Calculated properties

We ran HSE06 ΔSCF on r2SCAN+rVV10 geometries on a C atom (in C4H12HfO4; bonded to 3 H and O; C-O 1.39 Å; one of 3 alike) of reacted Hf(OMe)4 (turned into C4H12FHfO4 (with F from the slab, on Si)) on β-Si3N4(0001) with 6.0 F and 6.0 NH per nm² (coverage 0.67 per nm²) (remark: its lab check passed, but had no case like this; other products may be lower) and found that its C 1s binding energy (referenced to the vacuum level of the adsorbate-free surface, calibrated to one measured line) is 291.39 eV.

We ran DFT-PBEsol on the Ni-site vacancy at the Si-terminated surface of the MnP-type NiSi(011) slab (ideal cut, lowest-energy termination) (remark: the same calculation in r2SCAN missed its lab check on pure metals' adatoms; a lower path may exist; may not be converged with the cell's size) and found that its migration barrier across [100] is 1.17 eV and its Q⊥ (E_f + Em) for diffusion perpendicular to [100], stoichiometric crystal at 300 °C is 1.93 eV.

When one Xe atom in densified amorphous SiO2 (at one cell's lowest site, centred 2.69 Å from the nearest atom of the undisturbed glass, closest contact Xe to O 3.01 Å) is calculated with r2SCAN on r2SCAN+rVV10 geometries (remark: not checked against measurements; the glass is a bond-switching model), the insertion energy (from the gas phase, negative when bound) is 1.14 eV.

When one W atom on free-standing monolayer 1H-WS2 with a vacancy of one W and three of its S neighbours (cut from the upper face) (where it lands from above, in a periodic sheet of 77 atoms) is calculated with r2SCAN+rVV10, the E_HOMO vs. vacuum level on the side with the atom is -5.48 eV and the LUMO energy referenced to vacuum at the atom-bearing face is -5.20 eV.

When an O atom (bonded to 2 In and 1 Zn at 1.92 to 2.04 Å) in amorphous In-Ga-Zn-O (In:Ga:Zn = 4:1:1) (defect-free, quenched sample 2) is calculated with LAK on r2SCAN geometries (remark: such values missed their lab check; a learned potential made the glass), the ¹⁷O quadrupole coupling constant (C_Q) is 4.37 MHz.

When the aqueous cleavage of the Si-O bond of SiF-O at a corner of the cage Si4O6, whose other corners bear H (a cluster model of SiO2) by HF2⁻ (3 further explicit waters, etchant at 1 mol/L, associative path) is calculated with LC-ωPBE-D3(BJ)/SMD//B3LYP-D4 (remark: this method missed its lab check), the ΔG‡(25 °C, largest rise from reactants or any earlier minimum) is 39.0 kJ/mol and the log10 of the per-bond transition state theory rate in s⁻¹ at 25 °C in 1 M etchant is 6.0.

We ran transition-state theory on r2SCAN+rVV10 on the etch step *AlH + *H → AlH2(g) (the Al is an adatom, and takes H from the terrace) on Al(111) with 0.9 H per nm² on its terrace (1.10 nm² cell) (remark: not checked against measurements; the products lie above the transition state; the saddle may be that of another motion) and found that its log10 of the first-order rate constant for the step from the initial state, in s⁻¹, at 25 °C is 10.8 and its log10 of the first-order rate constant for the step from the initial state, in s⁻¹, at 250 °C is 12.0.

We ran rev-vdW-DF2 on the reaction 1/2 Ru(s) + RuOF4(g) → 1/2 RuO2(s) + RuF4(g) (remark: this method missed its lab check, putting depositions too far uphill) and found that its electronic contribution to the reaction energy is 0.01 eV, its reaction free energy at 200 °C with each gas at 1 bar is -0.09 eV, its reaction free energy at 300 °C with each gas at 1 bar is -0.11 eV and its reaction free energy at 400 °C with each gas at 1 bar is -0.13 eV.

When gaseous S(OEt) (name: ethoxosulfur) is calculated with ωB97M-V//ωB97X-D3(BJ) (remark: not checked against measurements), the adiabatic EA is 1.66 eV.

We ran r2SCAN+rVV10 on SiMe2Cl2 adsorbed on bare C54-TiSi2(001) (coverage 0.64 per nm², intact) (remark: the thin slab distorts; the surface is metastable, as it has a lower form; at best metastable, as a reacted form is lower in r2SCAN+rVV10) and found that its d_min(Cl_ads-Ti_surf) is 2.75 Å and its largest-magnitude change in Si-Cl bond length on adsorption (signed) is 0.039 Å.

When the nitrogen-on-oxygen substitutional defect in InGaZnO4 (amorphous, 3 K/ps cooling) (mean over sites) is calculated with HSE06 (relaxed in HSE06) (remark: a learned potential made the glass; not checked against measurements, and a related check on crystals missed), the energy of reaction of ½N2 with the oxygen vacancy of charge 0 to give a filled site of charge -1 (Fermi level at the bottom of the conduction band, negative if energetically favourable) is 0.07 eV and the energy of reaction of ½N2 with the oxygen vacancy of charge +2 to give a filled site of charge -1 (Fermi level at the bottom of the conduction band, negative if energetically favourable) is -0.29 eV.

We ran r2SCAN+rVV10 + harmonic transition-state theory on rescaled rev-vdW-DF2 geometries and vibrations on inward hopping of B at the Pt (111) facet (2.1 B atoms/nm², from its most stable site up to 2.15 Å deep to that 2.15 to 4.3 Å deep) (remark: not checked against measurements) and found that its log₁₀(k/s⁻¹) at 200 °C is -9.4, its log₁₀(k/s⁻¹) at 300 °C is -5.5 and its log₁₀(k/s⁻¹) at 400 °C is -2.8.

We ran DD-PBE0 on interstitial F in amorphous In-Ga-Zn oxide (In:Ga:Zn = 2:1:2) (at a site where it rests at charge -1 as a fluoride ion, with F bonded to Zn at 1.95 Å, In at 2.09 Å, Fermi level at the conduction band minimum, against ½F2) (remark: a learned potential made the glass; not checked against measurements; one site in one model) and found that its ΔEf (charge -1) is -2.87 eV.

We ran r2SCAN+rVV10 on a gain peak (mostly the Ge-H stretch of GeH bonded to Ge and two Si) in the infrared difference spectrum (after less before, reacting groups only, field normal to the surface, 20 cm-1 line width) of the step SbH3(g) → SbH2* + H* (at the two atoms of one dimer (bare Ge and bare Ge)) on (001) face of silicon (2×1 structure, rest of the surface covered with H) (2.4 nm² cell) (remark: the product may have lower forms) and found that its harmonic frequency is 2061 1/cm.

We ran ωB97M-V//ωB97X-D3(BJ) on gaseous InH2Br (name: bromodihydridoindium) and found that its energy of the optimised cation relative to the vertically ionised molecule is -0.39 eV and its ΔE for anion relaxation from the neutral equilibrium structure is -0.63 eV.

We ran r2SCAN+rVV10 on the reaction Mo(cht)(CO)3 → C10H7MoO3* + H* (by C-H scission, on the surface's metal atoms; Mo(cht)(CO)3 = tricarbonyl(cycloheptatriene)molybdenum) at a full inhibitor layer of butanal (bound by butanal → C4H7O* + ½ H2; 5.6 per nm²) on pristine TiN(100) (1.78 nm² cell) (remark: not checked against measurements; a higher saddle may lie on the way) and found that its transition-state energy referenced to the reactants at infinite separation is 3.44 eV and its shift of the transition-state energy by the inhibitor, inhibited less uninhibited surface, each at its best site is 4.16 eV.

We ran DFT-r2SCAN on regular Al-O bond near the a-Al2O3/a-InGaZn4O7 interface (2.9 Å into the amorphous Al2O3 from interface 1, total charge 0, reaction: Al-O + H2O → Al-OH + H-O) (remark: one path at one site in one model; the bonds that change differ from those named; more than one step, with one saddle converged; only H's modes are counted, with one too many at the saddle; not checked against measurements) and found that its forward-barrier shift from zero-point motion with hydrogen is 0.010 eV, its zero-point energy contribution to the forward reaction barrier for deuterium is 0.007 eV, its zero-point energy correction to the reverse barrier for hydrogen is 0.020 eV, its ΔZPE of the reverse barrier with deuterium is 0.014 eV, its zero-point energy correction to the reaction energy, with hydrogen is -0.010 eV and its ΔE_ZPE (reaction, D) is -0.007 eV.

When a single Cu adatom on two layers of pseudomorphic Mo on W(110) is calculated with r2SCAN+rVV10 (remark: this method missed its lab check on metal adatoms; the added element's arrangement is assumed), the Eb of the adatom relative to the free atom (negative = bound) is -3.686 eV.

We ran DFT-r2SCAN on an O atom (bonded to 2 In and 1 Zn; to 2 In and 2 Zn without the defect; 2.94 Å from the defect) at interstitial H (charge -1; as H on metal; nearest metals Zn at 1.6 Å, Zn at 1.7 Å, In at 2.7 Å, In at 3.4 Å and Ga at 3.6 Å) in amorphous In-Ga-Zn oxide (In:Ga:Zn = 5:1:6) (remark: such values missed their lab check; a learned potential made the glass; usually not the lowest form at this charge; includes a lasting rearrangement of the glass) and found that its ¹⁷O quadrupole coupling constant (C_Q) is 4.51 MHz and its EFG asymmetry parameter η is 0.71.

We ran DD-RSH-CAM on a Cr_Al center in cubic In3AlAs4 (P-43m) (an ordered alloy) (remark: a charge may not be stable; this method missed its lab check) and found that its highest stable charge state is 1 e.

We ran r2SCAN+rVV10 on a threefold-coordinated N with a dangling bond (bonded to three Ga) near the Si3N4/GaN(1-100) interface (1.0 Å into the GaN from interface 2, total charge 0, reaction: N• + H2 → N-H + H) (remark: one path at one site in one model; a doubtful saddle; no saddle lies above both ends; more than one step, with one saddle converged; not checked against measurements) and found that its ΔETS vs. DB⁰ + H2(g) is 0.90 eV.

When a Cl_i center in cubic Ir (Fm-3m) (most stable site, Cl next to 4 Ir, Cl taken from HCl with release of H2) is calculated with r2SCAN+rVV10 on rescaled r2SCAN geometries (remark: not checked against measurements; the small cell strains the interstitial, raising its energy), the solution energy E_sol excluding zero-point energy is 9.19 eV and the solution energy including r2SCAN zero-point energy is 9.24 eV.

When H interstitial near the Si(001) interface with Si3N4 (1.3 Å into the amorphous Si3N4 from interface 2, bonded to 1 N at charge +1, bonded to 1 Si at charge -1) is calculated with DFT-HSE06 (remark: one site in one model; one charge is only metastable; a lower state of another sort isn't counted; the defect moves or rebonds away from this site; this method missed its lab check; includes rebonding), the ε_vert(0→+1) − EV(Si) is 0.06 eV, the reorganisation energy released in charge state +1 after vertical charge transition from 0 is 2.72 eV and the ΔQ (+1/0) is 9.2 amu^½ Å.

When one NO molecule in OSG (SiCOH) with a Si-CH2-Si to Si-O-Si ratio of 1:3 (Si32C16O48H32 cell) (at one cell's bottleneck, in a ring of 7 Si and 7 O atoms, centred 2.4 Å from the nearest atom of the undisturbed glass, closest contact N to O 2.57 Å, at the transition state) is calculated with r2SCAN+rVV10 (remark: the glass is a bond-switching model; the search can miss sites where the gas takes an electron or reacts), the largest harmonic wavenumber of the guest species with the host immobilized is 1990 1/cm, the 2nd highest harmonic frequency of the guest (host atoms fixed) is 220 1/cm, the 3rd highest harmonic vibrational wavenumber of the guest in the rigid glass is 190 1/cm, the 4th highest harmonic vibrational wavenumber of the guest in the rigid glass is 170 1/cm and the 5th highest harmonic vibrational wavenumber of the guest in the rigid glass is 90 1/cm.

We ran r2SCAN+rVV10 on the reaction Mg* + 2 F* + Al(CH3)3(g) → Mg vacancy + MgF(CH3)(g) + AlF(CH3)2(g) at a top Mg atom (originally bonded to 5 F) on MgF2(110) (1.58 nm² cell) (remark: this method missed its lab check on which materials etch) and found that its overall reaction energy per removed atom is 6.09 eV.

We ran HSE06 on r2SCAN+rVV10 geometries on polar orthorhombic (Pca21) ZrO2 with Y on 6.25% of the cation sites and compensating vacancies on 1.56% of the O sites ((001) film at -3% biaxial strain, one quasi-random Zr30Y2O63 cell, uniform polarization reversal with oxygen crossing the cation planes, through Pbcm) (remark: not checked against measurements) and found that its polarization reversal barrier is 127.9 meV per formula unit.

We ran rev-vdW-DF2//r2SCAN+rVV10 on HCl/m-HfO2(-111) at a coverage of 6.9 HCl per nm², starting from the clean surface (1.31 nm² cell) (remark: a rebuilt layer, which a real surface needn't reach) and found that its vacuum level offset between the modified and unmodified surfaces (modified minus unmodified), referenced to the bulk-like region of the slab is 1.30 eV.

When gaseous PtBr2 (name: platinum dibromide) is calculated with ωB97M-V//ωB97X-D3(BJ), the Pt 5d AO contribution to the excess-electron MO (optimized anion) is 67 %, the Br 4p AO contribution to the excess-electron MO (optimized anion) is 32 % and the RMS radius of the excess-electron orbital in the relaxed anion is 1.8 Å.

When aqueous-phase [Ni(CN)(H2O)5]+ (octahedral, triplet, ligand bound by 1 C; ligand, in any protonation state: cyanide) is calculated with B3LYP-D4/C-PCM with no outer waters, the distance between nickel and the coordinating carbon of the ligand is 2.025 Å, the shortest Ni–O(water) distance is 2.116 Å and the longest Ni–water bond distance is 2.126 Å.

We ran DFT-PBEsol on polar o-Hf0.5Zr0.5O2 co-doped on the cation sublattice with Ga (12.5%) and Ta (12.5%) (stress-free, one quasi-random Hf12Zr12Ga4Ta4O64 cell, single domain, axis 1 the long one and 3 along the polarization as counted from fluorite) (remark: not checked against measurements; functionals disagree widely) and found that its piezoelectric coefficient e33 is -1.90 C/m2.

When the gas-phase bond fission of SnH3I yielding SnH2I + H is calculated with B2GP-PLYP-D3(BJ)//ωB97X-D3(BJ) (remark: not checked against measurements), the 0 K bond dissociation energy is 3.00 eV.

When hexafluoroacetylacetone (enol) adsorbed on hydroxylated bixbyite Y2O3(111), with 3.1 bridging OH per nm² (coverage 0.52 per nm², reacted: split into C5HO2F6 (on Y) and H (on O), 1 O-H bond opened) is calculated with ωB97M-V//r2SCAN+rVV10 (remark: not checked against measurements; other products may be lower), the reactive adsorption energy relative to the gas-phase molecule (negative = exothermic) is -3.09 eV.